DFT results

1. bare tungsten(110), reaction MoCl5 → MoCl4* + Cl* at a full inhibitor layer of butylphosphonic acid (bound by BuPO3H2 → PC4H10O3* + ½ H2; 5.4 per nm²), 1.48 nm² cell: r2SCAN+rVV10 (remark: an unconfirmed saddle) QTAIM charge of the reacting W atom at the transition state 0.01 e, QTAIM charge of the reacting Mo atom at the transition state 1.79 e, QTAIM charge of the reacting Cl atom at the transition state -0.73 e